First-principles data

PBEsol gives an As1 La1 Pd1(11-20) slab in No. 194 (d_slab = 6.5 Å) a work function Φ of 3.73 eV. SG4 gives Zr4InSiC2 in P-6m2 a density of states N(E) averaged over approximately E_F ± 0.4 eV of 0.363 states/eV per atom. r2SCAN predicts that platinum on the rhodium site (next to 8 Al and 6 Ni) in Al2 Ni1 Rh1 in No. 123 (16.7% Pt substitution) has an average distance from the impurity site to the 14 nearest atoms of 2.732 Å and a relative change in volume per atom of 0.694 %. r2SCAN gives a Ga1 La1 Pd1(10-10) slab in No. 189 (d_slab = 6.2 Å) a work function Φ of 2.34 eV. LDA gives Hf2TiMoC2N2 in C2 a density of states N(E) averaged over approximately E_F ± 0.4 eV of 0.362 states/eV per atom. AM05 gives As4 Ga4 Hg1 S1 in No. 160 (remark: doubtful: it includes the strain energy of another functional's geometry) a formation energy from the elements of -0.34 eV/atom. r2SCAN gives rubidium hexaiodostannate in No. 14 an average distance between Rb and its 8 nearest neighbours of 3.877 Å. AM05 gives Lu substituting for Y in Y2Co3ZnGe4 in C222 (1 in 6) (remark: doubtful) a net magnetic moment of the simulation cell (spin only) of 1.928 μB.